otherwise H-covered Si(110), reaction GeCl4(g) → GeCl3* + Cl* (dissociative adsorption) at two top atoms that surface each other across a trough (bare Si and bare Si), 1.25 nm² cell
functional: r2SCAN+rVV10
d_Ge-Si (new bond, final state): 2.45 Å
d_Cl-Si (new bond, final state): 2.08 Å